Simulation summary

* SnMnSr2O6 [P-3m1, #164]: AM05+U volume per atom 14.2 Å3/atom